Relaxed structures from a DFT study of these cases:
- an O vacancy with added NH near the interface of nitrided SiO2 on the polar faces of 4H-SiC
- an O vacancy near the interface of nitrided SiO2 on the polar faces of 4H-SiC

They can include metastable forms and reference structures, such as a clean host or a free molecule. Learned potentials proposed many of the starting structures, and made any amorphous part.

A periodic cell (C83H4N14O61Si122), relaxed in r2SCAN:
284
Lattice="11.0972 0 0 -0.4268 11.089 0 -0.4669 -0.38 26.8402" pbc="T T T"
C 7.986 0.693 0.542
C 2.024 2.051 0.717
C 3.283 7.281 0.7
C 0.205 7.939 0.694
C 10.127 2.931 0.8
C 6.339 6.507 0.761
N 5.001 1.369 0.926
C 1.211 5.049 0.869
N 8.372 8.776 0.892
N 5.402 9.557 0.87
N 2.444 10.24 0.945
N 10.54 10.961 0.903
N 7.091 3.6 0.975
N 4.189 4.276 0.978
N 9.247 5.815 1.012
Si 9.726 1.126 1.312
Si 5.024 7.844 1.284
Si 1.989 8.542 1.339
Si 10.043 9.279 1.303
Si 7.101 9.998 1.256
Si 1.573 0.316 1.365
Si 6.678 1.893 1.351
Si 3.753 2.58 1.367
Si 0.761 3.323 1.431
Si 8.774 4.127 1.435
Si 5.838 4.768 1.44
Si 2.94 5.506 1.431
Si 8.046 7.067 1.41
Si 4.134 10.749 1.364
Si -0.162 6.24 1.472
C 9.68 1.124 3.217
C 6.705 1.847 3.244
C 4.987 7.762 3.201
C 1.986 8.488 3.236
C 10.121 9.229 3.218
C 7.125 10.019 3.187
C 1.572 0.37 3.255
C 3.705 2.582 3.263
C 0.741 3.324 3.299
C 8.827 4.077 3.303
C 5.85 4.819 3.307
C 2.875 5.554 3.299
C -0.124 6.276 3.324
C 7.977 7.046 3.284
C 4.135 10.724 3.251
Si 6.27 0.129 3.877
Si 3.281 0.86 3.896
Si 0.295 1.595 3.893
Si 8.402 2.342 3.892
Si 5.417 3.079 3.901
Si 2.447 3.819 3.92
Si 10.543 4.55 3.93
Si 7.553 5.316 3.926
Si 4.575 6.053 3.909
Si 1.586 6.777 3.915
Si 9.687 7.527 3.912
Si 6.694 8.286 3.859
Si 3.704 8.996 3.866
Si 0.717 9.731 3.881
Si 8.833 10.478 3.85
C 6.266 0.124 5.776
C 3.283 0.864 5.792
C 0.295 1.598 5.787
C 8.405 2.339 5.785
C 5.418 3.082 5.791
C 2.439 3.824 5.806
C 10.545 4.556 5.811
C 7.552 5.309 5.807
C 4.566 6.052 5.798
C 1.581 6.781 5.807
C 9.686 7.522 5.8
C 6.687 8.269 5.765
C 3.702 8.993 5.774
C 0.722 9.731 5.782
C 8.831 10.47 5.76
Si 1.578 0.366 6.412
Si 9.685 1.103 6.403
Si 6.695 1.847 6.404
Si 3.713 2.588 6.424
Si 0.731 3.324 6.423
Si 8.831 4.068 6.415
Si 5.841 4.813 6.416
Si 2.862 5.552 6.43
Si -0.129 6.288 6.423
Si 7.972 7.038 6.414
Si 4.986 7.773 6.414
Si 2 8.505 6.428
Si 10.112 9.245 6.413
Si 7.12 9.984 6.397
Si 4.132 10.717 6.411
C 1.582 0.366 8.3
C 9.687 1.1 8.288
C 6.689 1.849 8.285
C 3.71 2.59 8.311
C 0.732 3.326 8.307
C 8.828 4.071 8.292
C 5.834 4.813 8.298
C 2.856 5.549 8.318
C -0.131 6.287 8.306
C 7.972 7.036 8.303
C 4.982 7.768 8.305
C 1.995 8.505 8.329
C 10.114 9.243 8.305
C 7.116 9.979 8.287
C 4.127 10.714 8.309
Si -0.117 -0.125 8.933
Si 7.968 0.616 8.908
Si 4.985 1.351 8.931
Si 2.007 2.083 8.943
Si 10.112 2.834 8.903
Si 7.114 3.579 8.91
Si 4.134 4.317 8.95
Si 1.147 5.06 8.945
Si 9.259 5.801 8.927
Si 6.263 6.538 8.934
Si 8.403 8.763 8.932
Si 5.41 9.486 8.94
Si 3.278 7.273 8.957
Si 0.285 8.002 8.962
Si 2.42 10.229 8.969
C -0.108 -0.125 10.825
C 7.96 0.618 10.787
C 4.98 1.348 10.82
C 2.012 2.079 10.838
C 10.115 2.835 10.773
C 7.111 3.584 10.787
C 1.146 5.061 10.839
C 9.257 5.803 10.816
C 6.264 6.54 10.828
C 8.405 8.773 10.826
C 5.402 9.477 10.842
C 4.137 4.32 10.852
C 3.271 7.269 10.857
C 0.271 7.988 10.876
C 2.411 10.223 10.892
Si 9.685 1.103 11.37
Si 6.686 1.862 11.406
Si 0.727 3.322 11.406
Si 8.829 4.067 11.376
Si 7.977 7.045 11.429
Si 7.107 9.992 11.443
Si 1.569 0.382 11.546
Si 3.715 2.586 11.464
Si 5.855 4.817 11.458
Si 2.848 5.547 11.492
Si -0.149 6.248 11.529
Si 4.978 7.748 11.486
Si 1.973 8.481 11.501
Si 10.113 9.26 11.473
Si 4.135 10.717 11.477
C 9.655 1.1 13.192
C 0.751 3.309 13.241
C 8.806 4.052 13.22
C 6.668 1.876 13.28
C 3.736 2.593 13.347
C 7.983 7.06 13.296
C 7.099 9.996 13.335
C 5.891 4.84 13.371
C 2.85 5.53 13.398
C 4.966 7.73 13.406
C 1.955 8.459 13.386
C 10.11 9.29 13.379
C 4.14 10.71 13.377
C -0.181 6.205 13.504
C 1.559 0.4 13.568
Si 8.385 2.348 13.799
Si 2.412 3.784 13.936
Si 7.64 5.328 13.889
Si 3.676 8.976 13.935
Si 8.795 10.525 13.906
Si 6.283 0.169 13.958
Si 3.34 0.89 14.041
Si 0.145 1.709 13.989
Si 5.445 3.135 13.971
Si 10.479 4.302 14
Si 4.561 5.986 14.04
Si 9.66 7.575 13.967
Si 6.688 8.263 13.967
Si 1.546 6.699 14.097
Si 0.71 9.716 14.091
C 10.227 2.719 15.401
H 2.314 3.734 15.425
H 6.702 8.256 15.449
N 8.794 2.313 15.494
O 8.013 5.42 15.498
O 3.747 0.983 15.649
O 3.492 8.94 15.561
O 8.648 10.729 15.553
N 6.466 0.533 15.681
N 5.43 3.148 15.732
O 4.573 5.713 15.683
N 9.506 7.766 15.682
N 0.738 9.406 15.837
N 1.651 6.777 15.875
Si 8.126 0.851 16.173
Si 5.167 1.514 16.297
Si 2.142 8.423 16.3
H 10.669 2.87 16.384
Si 9.023 6.29 16.419
Si 5.03 4.525 16.716
O 10.407 5.429 16.701
Si -0.625 8.765 16.715
Si 0.64 6.256 17.2
O 6.142 5.19 17.702
O 0.037 7.676 17.741
O 8.064 0.904 17.764
O 3.944 3.945 17.818
O 8.276 6.715 17.755
O 2.606 8.398 17.826
O 9.758 9.678 17.847
O 5.009 1.567 17.915
Si 6.909 6.351 18.518
O 1.184 5.656 18.628
Si 4.045 2.606 18.743
O 6.02 7.7 18.652
O 0.332 0.633 18.801
O 2.575 1.966 18.932
Si 10.043 10.472 19.222
Si 7.686 0.414 19.25
O 6.094 10.363 19.268
Si 2.514 8.845 19.36
O 2.122 10.412 19.374
Si 1.77 0.731 19.551
Si 5.597 8.863 19.7
O 9.053 -0.207 19.818
O 7.447 5.823 19.941
Si 0.706 6.384 20.04
O 4.008 8.785 19.962
O 7.434 1.753 20.119
O 10.161 6.234 20.128
O 1.48 7.833 20.109
O 4.638 2.838 20.22
O -0.34 9.806 20.556
Si 8.821 5.532 20.753
O 8.946 3.904 20.857
O 6.288 8.472 21.102
O 1.451 0.868 21.15
Si 7.938 2.718 21.333
O 1.203 5.65 21.402
Si 5.142 2.629 21.739
Si 0.239 10.683 21.818
O 6.567 3.389 21.902
O 5.445 1.08 22.137
O 8.581 6.138 22.223
O 7.618 10.436 22.166
O 8.669 1.845 22.491
Si 6.625 9.212 22.481
O 10.553 0.062 22.757
O 4.002 3.125 22.759
O 1.285 9.912 22.789
Si 8.997 0.34 22.998
Si 1.301 5.779 23.005
O 5.31 9.805 23.204
O 2.353 6.921 23.45
O 7.333 8.163 23.442
Si 5.292 0.233 23.51
Si 7.732 6.612 23.491
O 1.841 4.369 23.554
O 6.4 5.705 23.668
O -0.092 6.122 23.739
O 3.735 0.228 23.864
Si 3.195 3.659 24.043
Si 2.051 10.361 24.153
O 8.657 0.02 24.568
O 4.595 7.317 24.706
O 6.16 0.846 24.755
O 4.205 4.68 24.79
Si 5.303 5.861 24.834
O 8.638 6.541 24.808
Si 2.997 7.525 24.795
O 2.584 9.062 24.929
O 1.514 0.132 25.117
O 2.655 2.53 25.071
Si 10.125 6.048 25.097
O -0.051 2.16 25.209
O 8.268 2.366 25.349
Si 7.613 0.856 25.505
O 9.975 4.466 25.462
Si 1.427 1.651 25.68
Si 9.734 2.907 25.822
O 2.522 6.703 26.122
O -0.29 7.139 26.124
O 6.138 5.858 26.212
H 0.787 4.675 26.618

A periodic cell (C83H4N14O61Si122, charge -1, net moment 1 μB), relaxed in r2SCAN:
284
Lattice="11.0972 0 0 -0.4268 11.089 0 -0.4669 -0.38 26.8402" pbc="T T T"
C 7.994 0.718 0.549
C 2.038 2.074 0.712
C 6.347 6.524 0.737
C 3.295 7.295 0.672
C 0.216 7.955 0.663
C 10.141 2.951 0.798
N 5.015 1.392 0.924
C 1.227 5.068 0.864
N 8.382 8.798 0.881
N 5.415 9.579 0.862
N 2.459 10.264 0.938
N 10.553 10.983 0.896
N 7.105 3.62 0.971
N 4.204 4.297 0.97
N 9.258 5.832 0.998
Si 9.739 1.149 1.311
Si 5.035 7.863 1.267
Si 2.003 8.561 1.314
Si 10.055 9.299 1.287
Si 7.113 10.021 1.252
Si 1.587 0.339 1.359
Si 6.69 1.917 1.355
Si 3.767 2.602 1.363
Si 0.775 3.344 1.428
Si 8.787 4.147 1.431
Si 5.852 4.79 1.433
Si 2.954 5.527 1.424
Si 8.056 7.085 1.393
Si 4.148 10.772 1.359
Si -0.149 6.26 1.455
C 1.587 0.394 3.247
C 9.693 1.149 3.214
C 6.719 1.873 3.244
C 5.002 7.784 3.187
C 2.001 8.509 3.216
C 10.135 9.251 3.204
C 7.139 10.043 3.181
C 4.151 10.748 3.245
C 3.721 2.606 3.259
C 0.755 3.348 3.294
C 8.842 4.101 3.298
C 5.865 4.842 3.3
C 2.892 5.577 3.292
C -0.11 6.3 3.309
C 7.989 7.068 3.27
Si 8.848 10.502 3.845
Si 6.286 0.155 3.876
Si 3.296 0.885 3.892
Si 0.309 1.62 3.89
Si 8.417 2.368 3.894
Si 5.433 3.104 3.902
Si 2.461 3.843 3.918
Si 10.557 4.575 3.925
Si 7.567 5.341 3.923
Si 4.591 6.076 3.905
Si 1.6 6.799 3.904
Si 9.7 7.55 3.902
Si 6.709 8.31 3.853
Si 3.72 9.019 3.855
Si 0.732 9.753 3.869
C 6.286 0.156 5.774
C 3.298 0.891 5.784
C 0.308 1.626 5.781
C 8.42 2.368 5.786
C 5.435 3.109 5.791
C 2.453 3.849 5.801
C 10.559 4.584 5.805
C 7.569 5.337 5.804
C 4.585 6.077 5.794
C 1.596 6.806 5.793
C 9.701 7.549 5.79
C 6.706 8.297 5.759
C 3.722 9.021 5.761
C 0.737 9.757 5.767
C 8.847 10.5 5.752
Si 1.59 0.393 6.405
Si 9.699 1.132 6.405
Si 6.713 1.878 6.418
Si 3.729 2.615 6.421
Si 0.743 3.351 6.424
Si 8.846 4.097 6.42
Si 5.861 4.839 6.424
Si 2.878 5.577 6.426
Si -0.114 6.316 6.421
Si 7.989 7.065 6.416
Si 5.005 7.801 6.409
Si 2.018 8.531 6.412
Si 10.128 9.275 6.405
Si 7.138 10.014 6.399
Si 4.152 10.748 6.406
C 1.593 0.397 8.287
C 9.699 1.134 8.288
C 6.71 1.887 8.304
C 3.728 2.622 8.301
C 0.742 3.353 8.305
C 8.846 4.103 8.295
C 5.859 4.839 8.308
C 2.875 5.575 8.308
C -0.115 6.318 8.301
C 7.991 7.063 8.303
C 5.003 7.797 8.294
C 2.017 8.533 8.3
C 10.129 9.279 8.292
C 7.136 10.013 8.287
C 4.153 10.752 8.297
Si -0.109 -0.088 8.934
Si 7.987 0.649 8.928
Si 5 1.394 8.945
Si 2.028 2.114 8.935
Si 10.119 2.865 8.919
Si 7.147 3.615 8.948
Si 1.165 5.087 8.942
Si 9.278 5.826 8.942
Si 6.281 6.567 8.941
Si 3.297 7.301 8.944
Si 0.305 8.043 8.942
Si 8.422 8.792 8.932
Si 5.428 9.515 8.937
Si 2.443 10.258 8.937
Si 4.155 4.344 8.953
C -0.104 -0.081 10.829
C 7.978 0.653 10.811
C 4.992 1.406 10.839
C 2.032 2.106 10.817
C 10.115 2.864 10.789
C 7.161 3.627 10.841
C 4.161 4.349 10.847
C 1.162 5.082 10.827
C 9.282 5.832 10.833
C 6.282 6.569 10.831
C 3.29 7.295 10.833
C 0.296 8.045 10.834
C 8.422 8.803 10.82
C 5.42 9.508 10.831
C 2.444 10.255 10.825
Si 9.692 1.147 11.425
Si 6.707 1.904 11.444
Si 0.734 3.331 11.391
Si 7.997 7.074 11.437
Si 7.123 10.019 11.446
Si 4.149 10.759 11.449
Si 1.607 0.391 11.492
Si 3.704 2.644 11.507
Si 8.887 4.11 11.488
Si 5.873 4.846 11.482
Si 2.868 5.568 11.479
Si -0.112 6.316 11.496
Si 4.99 7.775 11.487
Si 2.003 8.53 11.456
Si 10.128 9.297 11.471
C 0.723 3.279 13.2
C 9.684 1.136 13.291
C 6.696 1.919 13.308
C 8.001 7.087 13.291
C 2.001 8.534 13.314
C 7.103 10.024 13.328
C 4.148 10.762 13.326
C 1.618 0.373 13.426
C 3.685 2.676 13.426
C 8.929 4.121 13.411
C 5.903 4.857 13.383
C 2.861 5.564 13.354
C -0.1 6.336 13.399
C 4.975 7.755 13.407
C 10.117 9.327 13.373
Si 6.264 0.19 13.931
Si 0.295 1.613 13.922
Si 8.428 2.401 13.933
Si 7.641 5.373 13.94
Si 3.696 9.034 13.913
Si 8.791 10.537 13.943
Si 3.328 0.924 13.994
Si 5.436 3.153 14.001
Si 4.553 5.994 14.043
Si 1.629 6.809 14.021
Si 9.683 7.606 13.957
Si 6.7 8.287 13.966
Si 2.248 3.918 14.063
Si -0.331 4.553 14.056
Si 0.737 9.73 14.06
H 0.236 1.609 15.4
H 6.706 8.296 15.445
O 3.503 9.052 15.525
O 3.622 0.987 15.622
N 8.465 2.21 15.643
C 0.982 4.364 15.583
O 7.789 5.557 15.555
O 8.56 10.701 15.583
N 6.29 0.401 15.676
O 4.537 5.649 15.676
N 1.767 6.876 15.734
N 9.484 7.785 15.658
N 5.417 3.094 15.766
N 0.755 9.433 15.8
H 0.702 3.418 16.056
Si 7.915 0.689 16.217
Si 5.051 1.451 16.285
Si 2.172 8.451 16.273
Si 8.88 6.374 16.458
Si 4.992 4.482 16.734
Si -0.509 8.624 16.698
O 10.129 5.415 16.76
Si 0.71 5.854 16.862
O 0.197 7.44 17.53
O 6.068 5.167 17.74
O 8.062 6.926 17.723
O 7.859 0.683 17.799
O 3.893 3.881 17.815
O 2.707 8.464 17.784
O 4.875 1.472 17.899
O 9.928 9.494 17.902
O 1.167 5.46 18.482
Si 6.798 6.364 18.537
Si 3.944 2.535 18.727
O 5.805 7.617 18.797
O 0.163 0.612 18.911
O 2.456 1.937 18.93
Si 7.593 0.235 19.308
Si 2.412 8.815 19.311
Si 10.002 10.336 19.259
O 1.967 10.374 19.328
O 5.918 10.291 19.409
Si 1.651 0.704 19.558
Si 0.669 6.268 19.82
Si 5.413 8.796 19.83
O 8.507 10.573 19.759
O 7.425 5.777 19.902
O 1.357 7.762 19.94
O 10.123 6.128 20
O 3.827 8.767 20.098
O 7.473 1.609 20.153
O 4.577 2.715 20.201
O -0.389 9.754 20.639
Si 8.807 5.469 20.682
O 8.911 3.838 20.825
O 1.421 0.832 21.177
O 6.132 8.424 21.226
Si 7.924 2.649 21.315
O 1.168 5.647 21.284
Si 5.116 2.546 21.708
O 6.535 3.32 21.841
Si 0.212 10.656 21.858
O 5.436 1.012 22.156
O 8.589 6.092 22.162
O 7.602 10.398 22.182
O 8.647 1.819 22.514
Si 6.609 9.184 22.549
O 3.999 3.062 22.741
O 10.533 0.044 22.809
O 1.27 9.899 22.828
Si 1.296 5.776 22.88
Si 8.972 0.313 23.017
O 1.854 4.369 23.443
Si 7.759 6.564 23.443
O 2.344 6.909 23.391
O 7.383 8.124 23.445
O 5.362 9.802 23.367
Si 5.295 0.23 23.567
O 6.414 5.676 23.64
O -0.073 6.107 23.685
O 3.736 0.206 23.913
Si 3.182 3.656 23.988
Si 2.047 10.34 24.181
O 8.613 0.011 24.587
O 4.587 7.295 24.644
O 4.202 4.668 24.737
Si 2.986 7.49 24.748
O 6.14 0.918 24.791
Si 5.305 5.846 24.794
O 8.661 6.473 24.765
O 2.568 9.023 24.936
O 2.625 2.554 25.04
Si 10.165 6.038 25.052
O 1.525 0.121 25.152
O -0.057 2.13 25.207
O 8.281 2.384 25.351
Si 7.603 0.887 25.518
O 10.039 4.462 25.457
Si 1.43 1.653 25.675
Si 9.751 2.913 25.818
O 2.546 6.673 26.096
O -0.281 7.149 26.089
O 6.123 5.861 26.186
H 0.808 4.691 26.615

A periodic cell (C83H4N14O61Si122, charge +1, net moment 1 μB), relaxed in r2SCAN:
284
Lattice="11.0972 0 0 -0.4268 11.089 0 -0.4669 -0.38 26.8402" pbc="T T T"
C 7.986 0.702 0.544
C 2.025 2.061 0.716
C 3.284 7.289 0.694
C 0.208 7.948 0.686
C 10.128 2.941 0.798
C 6.34 6.517 0.757
N 5.003 1.381 0.926
C 1.213 5.059 0.869
N 8.373 8.788 0.89
N 5.403 9.569 0.869
N 2.446 10.252 0.945
N 10.542 10.973 0.902
N 7.093 3.611 0.975
N 4.191 4.287 0.978
N 9.249 5.825 1.01
Si 9.727 1.137 1.308
Si 6.679 1.905 1.348
Si 5.025 7.855 1.277
Si 1.991 8.553 1.33
Si 10.044 9.29 1.294
Si 7.102 10.01 1.251
Si 1.574 0.327 1.361
Si 3.754 2.591 1.362
Si 0.762 3.333 1.427
Si 8.776 4.137 1.429
Si 5.84 4.78 1.436
Si 2.942 5.517 1.427
Si 8.048 7.077 1.403
Si 4.136 10.761 1.359
Si -0.16 6.251 1.466
C 9.68 1.138 3.217
C 6.705 1.861 3.245
C 4.988 7.775 3.198
C 1.987 8.501 3.232
C 10.122 9.242 3.215
C 7.125 10.032 3.186
C 4.136 10.738 3.25
C 1.573 0.383 3.255
C 3.707 2.595 3.263
C 0.742 3.337 3.299
C 8.829 4.09 3.302
C 5.851 4.831 3.307
C 2.877 5.567 3.299
C -0.122 6.289 3.321
C 7.978 7.059 3.282
Si 8.834 10.492 3.843
Si 6.271 0.143 3.872
Si 3.282 0.875 3.891
Si 0.296 1.609 3.888
Si 8.403 2.356 3.887
Si 5.418 3.092 3.898
Si 2.448 3.833 3.916
Si 10.544 4.564 3.924
Si 7.554 5.33 3.92
Si 4.576 6.066 3.904
Si 1.587 6.791 3.908
Si 9.688 7.54 3.904
Si 6.695 8.3 3.852
Si 3.706 9.01 3.858
Si 0.719 9.745 3.873
C 6.267 0.142 5.776
C 3.283 0.881 5.792
C 0.295 1.615 5.788
C 8.405 2.356 5.787
C 5.417 3.098 5.793
C 2.439 3.84 5.808
C 10.545 4.572 5.812
C 7.554 5.324 5.807
C 4.568 6.067 5.798
C 1.582 6.798 5.805
C 9.687 7.538 5.797
C 6.688 8.285 5.763
C 3.705 9.011 5.77
C 0.723 9.749 5.78
C 8.831 10.489 5.757
Si 1.578 0.385 6.405
Si 9.685 1.121 6.397
Si 6.695 1.865 6.401
Si 3.712 2.604 6.421
Si 0.731 3.34 6.417
Si 8.831 4.084 6.409
Si 5.842 4.829 6.411
Si 2.863 5.568 6.422
Si -0.128 6.305 6.414
Si 7.972 7.054 6.404
Si 4.987 7.79 6.405
Si 2.003 8.524 6.415
Si 10.112 9.264 6.4
Si 7.12 10.002 6.389
Si 4.133 10.735 6.404
C 1.581 0.39 8.303
C 9.686 1.121 8.291
C 6.69 1.871 8.291
C 3.708 2.609 8.319
C 0.731 3.344 8.311
C 8.829 4.089 8.296
C 5.837 4.83 8.303
C 2.857 5.568 8.318
C -0.13 6.307 8.307
C 7.971 7.054 8.3
C 4.982 7.786 8.301
C 1.999 8.528 8.32
C 10.112 9.266 8.296
C 7.115 9.999 8.285
C 4.128 10.736 8.308
Si -0.118 -0.103 8.923
Si 7.967 0.635 8.903
Si 4.987 1.373 8.931
Si 2.005 2.106 8.943
Si 10.113 2.853 8.902
Si 7.117 3.598 8.911
Si 4.136 4.336 8.945
Si 1.15 5.076 8.934
Si 9.256 5.82 8.914
Si 6.261 6.557 8.926
Si 3.278 7.293 8.946
Si 0.288 8.033 8.933
Si 8.402 8.782 8.919
Si 5.407 9.504 8.93
Si 2.421 10.252 8.957
C -0.11 -0.1 10.821
C 7.959 0.637 10.788
C 4.985 1.374 10.83
C 10.115 2.854 10.789
C 7.118 3.605 10.807
C 1.146 5.078 10.844
C 9.256 5.822 10.817
C 6.261 6.559 10.826
C 0.278 8.035 10.846
C 8.402 8.792 10.818
C 5.395 9.496 10.835
C 2.007 2.106 10.861
C 4.139 4.341 10.852
C 3.268 7.291 10.851
C 2.41 10.254 10.884
Si 9.68 1.115 11.367
Si 6.694 1.88 11.42
Si 0.722 3.341 11.416
Si 8.833 4.084 11.375
Si -0.138 6.312 11.446
Si 7.969 7.068 11.418
Si 7.099 10.008 11.427
Si 1.564 0.4 11.542
Si 3.72 2.611 11.469
Si 5.853 4.839 11.459
Si 2.856 5.569 11.483
Si 4.974 7.769 11.48
Si 1.979 8.514 11.484
Si 10.108 9.287 11.456
Si 4.133 10.741 11.468
C 9.657 1.105 13.195
C 6.694 1.9 13.306
C 0.724 3.344 13.329
C 8.836 4.077 13.287
C 7.974 7.078 13.287
C 7.082 10.01 13.315
C 3.736 2.617 13.354
C 5.89 4.853 13.374
C 2.853 5.552 13.39
C -0.154 6.32 13.42
C 4.958 7.748 13.407
C 1.958 8.498 13.37
C 10.103 9.317 13.365
C 4.131 10.737 13.367
C 1.55 0.428 13.57
Si 10.533 4.564 13.72
Si 8.425 2.334 13.844
Si 6.268 0.179 13.947
Si 7.616 5.361 13.9
Si 9.636 7.622 13.947
Si 3.676 9.006 13.932
Si 8.771 10.518 13.898
Si 3.332 0.912 14.04
Si 0.128 1.683 14.024
Si 5.452 3.147 13.986
Si 2.436 3.817 13.967
Si 4.563 6.003 14.049
Si 6.676 8.283 13.963
Si 1.581 6.751 14.07
Si 0.701 9.736 14.091
H 6.7 8.277 15.444
N 8.843 2.117 15.548
H 2.352 3.766 15.452
O 7.969 5.423 15.505
O 3.712 1.004 15.649
C 10.253 2.154 15.643
O 3.478 8.969 15.555
O 8.572 10.613 15.55
N 6.404 0.486 15.682
N 5.442 3.139 15.743
O 4.568 5.701 15.686
N 9.495 7.749 15.659
N 1.656 6.79 15.839
N 0.717 9.403 15.83
Si 8.04 0.697 16.214
Si 5.136 1.508 16.306
Si 2.132 8.437 16.292
Si 9.034 6.261 16.395
O 10.441 5.374 16.541
H 10.65 2.186 16.655
Si 5.032 4.519 16.731
Si 10.458 8.741 16.708
Si 0.645 6.215 17.149
O 6.149 5.188 17.701
O 0.002 7.611 17.698
O 8.01 0.793 17.79
O 3.945 3.93 17.823
O 8.335 6.639 17.766
O 2.575 8.398 17.814
O 4.994 1.55 17.918
O 9.758 9.642 17.855
Si 6.945 6.325 18.526
O 1.16 5.614 18.583
O 6.088 7.694 18.654
O 0.348 0.584 18.796
Si 4.039 2.592 18.758
O 2.571 1.945 18.942
Si 10.053 10.433 19.235
Si 7.677 0.362 19.309
O 6.075 10.329 19.341
Si 2.512 8.815 19.362
O 2.151 10.389 19.405
Si 1.778 0.701 19.567
Si 5.602 8.811 19.73
O 9.065 -0.246 19.835
O 7.457 5.785 19.948
O 4.009 8.698 19.941
Si 0.703 6.34 20.019
O 7.452 1.73 20.13
O 10.163 6.193 20.116
O 1.466 7.794 20.073
O 4.644 2.824 20.225
O -0.324 9.77 20.561
Si 8.829 5.505 20.769
O 8.957 3.879 20.881
O 6.268 8.417 21.14
O 1.436 0.847 21.157
Si 7.945 2.696 21.353
O 1.213 5.625 21.385
Si 5.145 2.613 21.749
Si 0.238 10.654 21.83
O 6.572 3.37 21.907
O 5.445 1.063 22.139
O 8.588 6.139 22.224
O 7.598 10.415 22.167
O 8.673 1.817 22.504
Si 6.614 9.188 22.505
O 10.541 0.017 22.759
O 4.004 3.114 22.76
O 1.291 9.896 22.798
Si 8.989 0.308 23.006
Si 1.307 5.768 22.993
O 5.3 9.791 23.22
O 2.355 6.916 23.437
Si 5.289 0.224 23.517
O 1.847 4.363 23.549
Si 7.738 6.602 23.499
O 7.338 8.154 23.467
O 6.408 5.693 23.668
O -0.087 6.115 23.726
O 3.732 0.224 23.871
Si 3.198 3.653 24.044
Si 2.053 10.353 24.163
O 8.648 -0.001 24.576
O 4.596 7.308 24.692
O 6.159 0.844 24.757
O 4.211 4.671 24.79
Si 5.306 5.854 24.83
O 8.647 6.527 24.812
Si 2.999 7.516 24.786
O 2.586 9.052 24.936
O 1.514 0.125 25.124
O 2.657 2.526 25.073
Si 10.138 6.044 25.09
O -0.051 2.15 25.206
O 8.274 2.36 25.344
Si 7.613 0.854 25.505
O 9.99 4.463 25.461
Si 1.428 1.648 25.678
Si 9.738 2.906 25.816
O 2.53 6.695 26.117
O -0.28 7.141 26.117
O 6.14 5.863 26.21
H 0.792 4.684 26.619
